formula  space group  theory  result
NaTlTe2  P-4m2  PBEsol  frequency of the lowest Γ-point optical mode (negative values denote imaginary frequencies) 14.14 cm⁻¹
Na3AuO  Pm-3m, cubic  PBEsol  frequency of the lowest Γ-point optical mode (negative values denote imaginary frequencies) 81.73 cm⁻¹; Δn (n_e − n_o) 0.000
Rb2BeCdAs2  P-4m2, tetragonal  PBEsol  frequency of the lowest Γ-point optical mode (negative values denote imaginary frequencies) -62.94 cm⁻¹
Ga5P3AsSb  R3m  GFN1-xTB (tight binding)  frequency of the lowest Γ-point optical mode (negative values denote imaginary frequencies) 27.30 cm⁻¹